Calculated properties

r2SCAN gives MgCoMn2B [P4/mmm] a crystallographic density D_x of 5.153 g/cc, an average nearest-neighbor distance of 2.154 Å, a lattice parameter a of 4.164 Å, a unit-cell edge length c of 3.790 Å and an average nearest-neighbor distance at the 2-coordinate Mn site of 2.082 Å.

r2SCAN gives LuAuSnS3 [Cmcm] a crystallographic density D_x of 6.874 g/cc, an average nearest-neighbor distance of 2.507 Å, a lattice parameter a of 3.958 Å, a b of 14.11 Å, a unit-cell edge length c of 10.16 Å and an average nearest-neighbor distance at the 6-coordinate Lu site of 2.690 Å.

r2SCAN predicts that Ba2In2P2O [I4/mmm] has a crystallographic density D_x of 5.457 g/cc, an average nearest-neighbor distance of 2.652 Å, a lattice parameter a of 4.662 Å, a unit-cell edge length c of 16.30 Å and an average nearest-neighbor distance at the 2-coordinate In site of 2.331 Å.

HSE06 gives Cs4RbAgO2Se [P4/mmm] a crystallographic density D_x of 4.164 g/cc, an average nearest-neighbor distance of 2.724 Å, a lattice parameter a of 5.908 Å, a unit-cell edge length c of 9.550 Å and an average nearest-neighbor distance at the 2-coordinate Ag site of 2.017 Å.

r2SCAN gives PtCuAl3 [I4mm] a crystallographic density D_x of 7.893 g/cc, an average nearest-neighbor distance of 2.599 Å, a lattice parameter a of 3.261 Å, a unit-cell edge length c of 13.43 Å and an average nearest-neighbor distance at the 14-coordinate Pt site of 2.851 Å.

HSE06 predicts that Pb2Si3O8 [C2/m, No. 12] has a crystallographic density D_x of 5.863 g/cc, an average nearest-neighbor distance of 1.829 Å, a lattice parameter a of 14.70 Å, a b of 5.461 Å, a unit-cell edge length c of 4.677 Å and a ∠(a, c) of the conventional cell of 109.0 degrees.

r2SCAN gives Hg3Zn2Se2Te3 [Imm2] a crystallographic density D_x of 7.035 g/cc, an average nearest-neighbor distance of 2.668 Å, a lattice parameter a of 4.379 Å, a b of 4.399 Å, a unit-cell edge length c of 31.20 Å and an average nearest-neighbor distance at the 4-coordinate Hg site of 2.795 Å.

PBEsol predicts that Ni2CoGe [F-43m] has a crystallographic density D_x of 9.435 g/cc, an average nearest-neighbor distance of 2.423 Å, a lattice parameter a of 5.596 Å and an average nearest-neighbor distance at the 8-coordinate Ge site of 2.423 Å.

r2SCAN gives MoNb5C3N3 [P3m1, No. 156] a crystallographic density D_x of 8.024 g/cc, an average nearest-neighbor distance of 2.211 Å, a lattice parameter a of 2.980 Å, a unit-cell edge length c of 17.18 Å and an average nearest-neighbor distance at the 6-coordinate Mo site of 2.194 Å.

r2SCAN gives Cu3HgZn [C2/c] a crystallographic density D_x of 11.00 g/cc, an average nearest-neighbor distance of 2.606 Å, a lattice parameter a of 4.513 Å, a b of 13.90 Å, a unit-cell edge length c of 4.520 Å and a ∠(a, c) of the conventional cell of 103.6 degrees.

r2SCAN predicts that TiNbCo2Si4 [P-4m2] has a crystallographic density D_x of 5.978 g/cc, an average nearest-neighbor distance of 2.518 Å, a lattice parameter a of 3.569 Å, a unit-cell edge length c of 8.092 Å and an average nearest-neighbor distance at the 12-coordinate Ti site of 2.567 Å.

PBEsol gives AuCo4Tb [F-43m, No. 216] a crystallographic density D_x of 12.11 g/cc, an average nearest-neighbor distance of 2.561 Å, a lattice parameter a of 6.873 Å and an average nearest-neighbor distance at the 6-coordinate Co site of 2.430 Å.

In experiments on ScI3 (R-3), the density is 4.7 g/cm³. HSE06+D3 gives scandium iodide (ScI3) [Cmcm, No. 63] a crystallographic density D_x of 4.390 g/cc, an average nearest-neighbor distance of 2.902 Å, a lattice parameter a of 3.788 Å, a b of 14.16 Å, a unit-cell edge length c of 12.01 Å and a shortest interatomic distance involving Sc of 2.901 Å.

PBEsol gives AgAlO2 [R3m] a crystallographic density D_x of 5.625 g/cc, an average nearest-neighbor distance of 1.873 Å, a lattice parameter a of 3.049 Å, a unit-cell edge length c of 18.36 Å and an average nearest-neighbor distance at the 4-coordinate Ag site of 2.303 Å.

PBEsol predicts that GaSrB2O6 [R-3, No. 148] has a crystallographic density D_x of 4.051 g/cc, an average nearest-neighbor distance of 1.547 Å, a lattice parameter a of 4.850 Å, a unit-cell edge length c of 16.60 Å and an average nearest-neighbor distance at the 6-coordinate Ga site of 1.980 Å.

r2SCAN+D3(BJ) gives AgS2O5 [C2/c, No. 15] a crystallographic density D_x of 3.433 g/cc, an average nearest-neighbor distance of 1.595 Å, a lattice parameter a of 12.42 Å, a b of 5.530 Å, a unit-cell edge length c of 7.570 Å and a ∠(a, c) of the conventional cell of 110.4 degrees.

r2SCAN+D3(BJ) predicts that VZrHfTe6 [Cm, No. 8] (spins alternating (010) planes) has a crystallographic density D_x of 6.888 g/cc and an average nearest-neighbor distance of 2.820 Å.

r2SCAN gives ordered Al0.8Ga0.2P [I-4, No. 82] a crystallographic density D_x of 2.701 g/cc, an average nearest-neighbor distance of 2.367 Å, a lattice parameter a of 8.647 Å, a unit-cell edge length c of 5.468 Å and an average nearest-neighbor distance at the 4-coordinate P site of 2.368 Å.

HSE06 predicts that Cd2SeO [P-4m2] has a crystallographic density D_x of 6.193 g/cc, an average nearest-neighbor distance of 2.384 Å, a lattice parameter a of 4.110 Å, a unit-cell edge length c of 10.15 Å and a d_avg (Cd site to first-shell neighbours) of 2.372 Å.

r2SCAN predicts that CuMn7O8 [P4/mmm, No. 123] (remark: not the ground state) has a crystallographic density D_x of 5.569 g/cc, an average nearest-neighbor distance of 2.156 Å, a lattice parameter a of 4.319 Å, a unit-cell edge length c of 9.210 Å and an average nearest-neighbor distance at the 6-coordinate Mn site of 2.202 Å.

PBEsol predicts that lithium orthotantalate (Li3TaO4) [P-42_1m, No. 113] has a crystallographic density D_x of 5.801 g/cc, an average nearest-neighbor distance of 1.913 Å, a lattice parameter a of 4.973 Å and a unit-cell edge length c of 6.151 Å.

r2SCAN predicts that ordered AlAs0.25Sb0.75 [I-42m, No. 121] has a crystallographic density D_x of 4.101 g/cc, an average nearest-neighbor distance of 2.558 Å, a lattice parameter a of 6.057 Å, a unit-cell edge length c of 12.10 Å and an average nearest-neighbor distance at the 4-coordinate Al site of 2.624 Å.

PBEsol predicts that RuNi2Pt12 [I4/m, No. 87] has a crystallographic density D_x of 19.73 g/cc, an average nearest-neighbor distance of 2.704 Å, a lattice parameter a of 6.103 Å, a unit-cell edge length c of 11.57 Å and an average nearest-neighbor distance at the 12-coordinate Ru site of 2.725 Å.

In the lab, PbSnO3 (phase not stated) at ambient pressure shows a density of 8.1 g/cm³. r2SCAN gives PbSnO3 [Pnma] (at 6 GPa) a crystallographic density D_x of 9.514 g/cc, an average nearest-neighbor distance of 2.137 Å and a shortest interatomic distance involving Pb of 2.516 Å.

PBEsol predicts that NiCo5Ir4 [P-6m2, No. 187] has a crystallographic density D_x of 15.29 g/cc, an average nearest-neighbor distance of 2.484 Å, a lattice parameter a of 2.625 Å, a unit-cell edge length c of 20.41 Å and an average nearest-neighbor distance at the 12-coordinate Ir site of 2.636 Å.

PBEsol predicts that CsNa2Sb [R-3m] has a crystallographic density D_x of 3.347 g/cc, an average nearest-neighbor distance of 3.280 Å, a lattice parameter a of 5.332 Å, a unit-cell edge length c of 18.17 Å and an average nearest-neighbor distance at the 6-coordinate Sb site of 3.147 Å.

r2SCAN predicts that TiAg4GeSe2Te4 [Cm, No. 8] has a crystallographic density D_x of 5.774 g/cc, an average nearest-neighbor distance of 2.567 Å, a lattice parameter a of 7.453 Å, a b of 13.11 Å, a unit-cell edge length c of 7.182 Å and a ∠(a, c) of the conventional cell of 90.57 degrees.

PBEsol predicts that Nd3GeN [Pm-3m, No. 221] has a crystallographic density D_x of 7.929 g/cc, an average nearest-neighbor distance of 2.584 Å, a lattice parameter a of 4.773 Å and an average nearest-neighbor distance at the 2-coordinate Nd site of 2.387 Å.

r2SCAN gives Ni3BaO4 [Cmmm, No. 65] (remark: not the ground state) a crystallographic density D_x of 5.361 g/cc, an average nearest-neighbor distance of 1.977 Å, a lattice parameter a of 5.370 Å, a b of 10.83 Å, a unit-cell edge length c of 4.021 Å and an average nearest-neighbor distance at the 4-coordinate Ni site of 1.878 Å.

r2SCAN predicts that W2Ge3 [C2/m] has a crystallographic density D_x of 11.41 g/cc, an average nearest-neighbor distance of 2.550 Å, a lattice parameter a of 13.14 Å, a b of 3.210 Å, a unit-cell edge length c of 9.572 Å and a ∠(a, c) of the conventional cell of 122.4 degrees.

PBEsol gives UCo2Ni2In [Imm2] a crystallographic density D_x of 11.99 g/cc, an average nearest-neighbor distance of 2.541 Å, a lattice parameter a of 4.798 Å, a b of 4.924 Å, a unit-cell edge length c of 6.895 Å and an average nearest-neighbor distance at the 16-coordinate In site of 2.883 Å.

r2SCAN+D3(BJ) predicts that HfPtSe4 [C2/m] has a crystallographic density D_x of 8.060 g/cc, an average nearest-neighbor distance of 2.564 Å, a lattice parameter a of 13.48 Å, a b of 3.720 Å, a unit-cell edge length c of 6.201 Å and a ∠(a, c) of the conventional cell of 114.0 degrees.